First-principles data

Compound; Method; Optical dielectric constant; Refractive index n; Double refraction; Below-gap reflectance; Electronic polarisability [Å³ per formula unit]
PrLuO3 perovskite; hybrid DFT (HSE06); 4.06; 2.02; 0.061; 0.113; 8.70